First-principles data

Hf3PtS8, neutral Hf vacancy (site 1 of 2) in a sheet, 36-atom cell
functional: HSE06 hybrid DFT
conduction band minimum below the vacuum level: 4.68 eV

ZrBrCl in R3m, sheet, 3 layers
functional: BEEF-vdW
remark: doubtful
conduction band minimum below the vacuum level: 4.38 eV

double perovskite In₂MnNiO₆(010) slab, 5.3 Å slab
functional: r2SCAN meta-GGA
conduction band minimum below the vacuum level: 4.93 eV

yttrium indium iodide (YInI₆), neutral I vacancy in a sheet, 32-atom host supercell
functional: HSE06 hybrid DFT
conduction band minimum below the vacuum level: 4.61 eV

barium magnesium sulfide (BaMgS₂), slab model of the (001) surface, slab thickness of about 9 Å, indexed in the ordered cell, Ba atoms nearest the surface replaced with Ca
functional: DFT (PBEsol)
conduction band minimum below the vacuum level: 2.92 eV

GaAl₂B₂N₅(010) slab in Imm2, 14.3 Å slab
functional: DFT-LDA
conduction band minimum below the vacuum level: 2.37 eV

magnesium mercury zinc telluride (MgHg₂Zn₂Te₅) in R3m, (112̄0) surface plane, 4.5 Å slab
functional: r2SCAN meta-GGA
conduction band minimum below the vacuum level: 3.40 eV

lithium oxide (Li₂O) in Fm3̄m, (311) surface plane, 13.8 Å slab
functional: r2SCAN meta-GGA
conduction band minimum below the vacuum level: 1.21 eV

MgCdZnS3 in P63mc, (10-10) surface, 10.3 Å film
functional: EV93
conduction band minimum below the vacuum level: 3.45 eV

calcium thallium iodide (CaTl₂I₄) in C2/m, (100) surface plane, 6.5 Å slab
functional: DFT (PBEsol)
conduction band minimum below the vacuum level: 3.22 eV

Ga₂SSe₂(010) slab in Cm, 5.6 Å slab
functional: DFT (PBEsol)
conduction band minimum below the vacuum level: 4.02 eV

potassium calcium bromide (K₂CaBr₄) in C2/m, (100) surface plane, 6.1 Å slab
functional: DFT-LDA
conduction band minimum below the vacuum level: 1.96 eV

Hg3ZnTe4 in R3m, (11-20) surface, 4.5 Å film
functional: N12
conduction band minimum below the vacuum level: 3.38 eV

cesium lead fluoride (Cs₂PbF₆) in P3̄m1, (101̄0) surface plane, 11.1 Å slab
functional: DFT-LDA
conduction band minimum below the vacuum level: 3.75 eV

beryllium zinc tin arsenide (BeZnSn₂As₄) in I4̄, (100) surface plane, 8.6 Å slab
functional: r2SCAN meta-GGA
conduction band minimum below the vacuum level: 4.14 eV

ZrP₂O₇(001) slab in Pnnm, 10.9 Å slab
functional: HSE03
conduction band minimum below the vacuum level: 5.04 eV

K₂HSBr(010) slab in P2₁/m, 12.0 Å slab
functional: HSE06 hybrid DFT
conduction band minimum below the vacuum level: 1.47 eV

InB₂P₂As(112̄0) slab in P3m1, 7.0 Å slab
functional: DFT-LDA
conduction band minimum below the vacuum level: 4.76 eV

potassium lithium chromium oxide (KLiCrO₄) in I4̄, (100) surface plane, 8.3 Å slab
functional: r2SCAN+rVV10
conduction band minimum below the vacuum level: 4.01 eV

Cd₃ZnS₃Se(010) slab in Cm, 6.1 Å slab
functional: r2SCAN+D3(BJ)
conduction band minimum below the vacuum level: 3.79 eV

gallium aluminum nitride (GaAl₄N₅) in I4/m, (110) surface plane, 18.3 Å slab
functional: vdW-DF3-opt2
conduction band minimum below the vacuum level: 2.90 eV

YSc4N5 in I4/m, (100) surface, 10.8 Å film
functional: r2SCAN meta-GGA
conduction band minimum below the vacuum level: 2.91 eV

BaGaGeH(112̄0) slab in P3m1, 6.5 Å slab
functional: HSE06 hybrid DFT
conduction band minimum below the vacuum level: 3.43 eV

tetragonal BiOCl, nanosheet, N = 2 layers
functional: PBE0@PBE
conduction band minimum below the vacuum level: 4.18 eV

Rb2ReBr6 in Fm-3m, (111) surface, 12.1 Å film
functional: DFT-LDA
remark: not the ground state
conduction band minimum below the vacuum level: 4.71 eV

Co2P2O7 in P21/c, (010) surface, 9.7 Å film
functional: HISS
remark: not the ground state
conduction band minimum below the vacuum level: 2.59 eV

AgInGeO4 in I-4, (100) surface, 10.8 Å film
functional: DFT (PBEsol)
conduction band minimum below the vacuum level: 6.16 eV

CdSnAsSb(010) slab in Cc, 17.9 Å slab
functional: r2SCAN meta-GGA
conduction band minimum below the vacuum level: 4.37 eV

alpha-Rb₂Te(001) slab, 10.9 Å slab
functional: HSE06 hybrid DFT
conduction band minimum below the vacuum level: 1.30 eV
expt.: Rb2Te (phase not stated): electron affinity = 0.5 eV

strontium lead selenide (SrPbSe₂) in R3̄m, (112̄0) surface plane, 8.7 Å slab
functional: DFT (PBEsol)
conduction band minimum below the vacuum level: 2.61 eV

brookite TiO₂(010) slab in Pbca, 9.2 Å slab
functional: SCAN
conduction band minimum below the vacuum level: 5.28 eV
expt.: TiO2 (rutile, P42/mnm): electron affinity = 3.9 eV (approximate)

strontium calcium telluride (Sr₄CaTe₅) in I4/mmm, (110) surface plane, 6.6 Å slab
functional: DFT-LDA
conduction band minimum below the vacuum level: 2.53 eV